Computed values

AlRe₆Ge in Pm3̄, No. 200
functional: PBEsol
mean density of states in a window of roughly ±0.2 eV centred on E_F: 0.797 states/eV per atom
VRH shear modulus G: 75.31 GPa
Young's modulus (Voigt–Reuss–Hill average): 209.0 GPa
C11: 507.8 GPa
C12: 210.9 GPa
C44: 46.06 GPa